Calculated properties

transition-state theory on r2SCAN+rVV10 predicts that Cl/1H-MoS2 (one Cl atom, pristine free-standing monolayer) (remark: not checked against measurements; bonds of the sheet break open; new bonds form within the sheet; the atom probably desorbs more easily than it passes; rough, by a factor of ten or more; no tunnelling) has a decadic logarithm of the rate coefficient in s⁻¹ for surmounting the through-sheet barrier from the landing site at 25 °C of -122.4, a log₁₀ of the TST pre-exponential factor in s⁻¹ for through-sheet crossing from the landing site, 25 °C of 11.1, a decadic logarithm of the rate coefficient in s⁻¹ for surmounting the through-sheet barrier from the landing site at 400 °C of -48.0 and a log₁₀ of the TST pre-exponential factor in s⁻¹ for through-sheet crossing from the landing site, 400 °C of 11.2.

transition-state theory on r2SCAN+rVV10 gives one Cl atom on a free-standing graphene sheet with a double-vacancy defect (remark: not checked against measurements; bonds of the sheet break open; rough, by a factor of ten or more; no tunnelling) a decadic logarithm of the rate coefficient in s⁻¹ for surmounting the through-sheet barrier from the landing site at 25 °C of -12.3, a log₁₀ of the TST pre-exponential factor in s⁻¹ for through-sheet crossing from the landing site, 25 °C of 11.9, a decadic logarithm of the rate coefficient in s⁻¹ for surmounting the through-sheet barrier from the landing site at 400 °C of 1.2 and a log₁₀ of the TST pre-exponential factor in s⁻¹ for through-sheet crossing from the landing site, 400 °C of 11.9.

transition-state theory on r2SCAN+rVV10 predicts that one Br atom on freestanding graphene bearing a divacancy whose 4 pore-rim carbon atoms have been exchanged for O (remark: not checked against measurements; bonds of the sheet break open; the atom probably desorbs more easily than it passes; rough, by a factor of ten or more; no tunnelling) has a decadic logarithm of the rate coefficient in s⁻¹ for surmounting the through-sheet barrier from the landing site at 25 °C of -44.9, a log₁₀ of the TST pre-exponential factor in s⁻¹ for through-sheet crossing from the landing site, 25 °C of 11.0, a decadic logarithm of the rate coefficient in s⁻¹ for surmounting the through-sheet barrier from the landing site at 400 °C of -13.7 and a log₁₀ of the TST pre-exponential factor in s⁻¹ for through-sheet crossing from the landing site, 400 °C of 11.1.

transition-state theory on HSE06-D3(BJ) on r2SCAN+rVV10 geometries predicts that an individual S atom on a suspended single-layer h-BN membrane with an isolated boron monovacancy (remark: not checked against measurements; only between two bound sites, not for getting free; leaving the opening costs more; rough, by a factor of ten or more; no tunnelling) has a decadic logarithm of the rate coefficient in s⁻¹ for surmounting the through-sheet barrier from the landing site at 25 °C of -31.9 and a decadic logarithm of the rate coefficient in s⁻¹ for surmounting the through-sheet barrier from the landing site at 400 °C of -6.9.

transition-state theory on rev-vdW-DF2 on r2SCAN+rVV10 geometries predicts that one Se atom on free-standing graphene bearing a 21.8° tilt boundary built from pentagons and heptagons (remark: not checked against measurements; bonds of the sheet break open; the atom probably desorbs more easily than it passes; rough, by a factor of ten or more; no tunnelling) has a decadic logarithm of the rate coefficient in s⁻¹ for surmounting the through-sheet barrier from the landing site at 25 °C of -100.7 and a decadic logarithm of the rate coefficient in s⁻¹ for surmounting the through-sheet barrier from the landing site at 400 °C of -38.0.

transition-state theory on RPBE-D3(0) on r2SCAN+rVV10 geometries gives one Cl atom on free-standing monolayer h-BN with a six-atom pore (one ring) whose 6 edge atoms are each terminated by one H (remark: not checked against measurements; rough, by a factor of ten or more; no tunnelling) a decadic logarithm of the rate coefficient in s⁻¹ for surmounting the through-sheet barrier from the landing site at 25 °C of 0.6 and a decadic logarithm of the rate coefficient in s⁻¹ for surmounting the through-sheet barrier from the landing site at 400 °C of 7.4.

transition-state theory on rev-vdW-DF2 on r2SCAN+rVV10 geometries predicts that one F atom on free-standing monolayer 1H-MoS2 with two S vacancies, one in each face and as close as they can be (remark: not checked against measurements; bonds of the sheet break open; only between two bound sites, not for getting free; leaving the opening costs more; rough, by a factor of ten or more; no tunnelling) has a decadic logarithm of the rate coefficient in s⁻¹ for surmounting the through-sheet barrier from the landing site at 25 °C of -27.7 and a decadic logarithm of the rate coefficient in s⁻¹ for surmounting the through-sheet barrier from the landing site at 400 °C of -5.1.